{"formula": "SrCaPdAu", "sg": "Amm2", "xc": "r²SCAN", "mean Bader charge (Sr) [e]": 1.34, "mean Bader charge (Ca) [e]": 1.38, "mean Bader charge (Pd) [e]": -1.34, "mean Bader charge (Au) [e]": -1.38}